DFT results

FeAsO3 (space group P21/c)
functional: r2SCAN+U
V/N: 15.6 Å3/atom

Ba₂Sn₂Bi (space group Cmmm)
functional: r2SCAN+rVV10
V/N: 36.2 Å3/atom

Pd₉Se (space group P4/nmm)
functional: r2SCAN+rVV10
V/N: 15.9 Å3/atom

AgCd₂₆Se₂₆At (space group F4̄3m)
functional: HSEsol
V/N: 28.3 Å3/atom